Calculated properties

* ordered Cd0.5Hg0.5S (P3m1), biaxially strained by -1.2% in the (0001) plane: DFT-PBEsol strain energy Es 2.339 meV per atom, average of the two in-plane principal stresses (tension taken as positive) -1.157 GPa
* η-Hf3N2 (R-3m), at 4.5 GPa: DFT-r2SCAN mean atomic volume 13.6 Å³ per atom
* Sn2As2Te5 (P-3m1), -1% biaxial strain in the (0001) plane: DFT (LDA) (remark: without LO-TO splitting) ω_max(Γ) 187 cm⁻¹
* Y4RuAg3 (P4/mmm): rev-vdW-DF2 mean atomic volume 22.3 Å³ per atom
* Na3Ca3P2Sb (P-62m), on the lattice of Na3Sr3P2Sb: DFT-r2SCAN mean nearest-neighbour (NN) spacing 3.076 Å, ⟨dNN⟩ (Ca site, 7-fold coordination) 3.323 Å
* IrRh2Zn intermetallic (I-4m2): DFT-PBEsol electrical resistivity at 300 K 11.2 μΩ-cm
* ordered PtSe1.5Te0.5 (P3m1): HSE06+D3(BJ) mean atomic volume 19.9 Å³ per atom
* ordered AlP0.25As0.75 (P-4m2): MN15-L average electron effective mass 0.31 mₑ